Simulation summary

* ordered SnSe0.75S1.25, isolated sheet: PET-OMat-S (machine-learned potential) (remark: doubtful: the cell and its end members may not have kept one structure) energy of mixing from SnSe2 and SnS2 as such sheets 6.790 meV/atom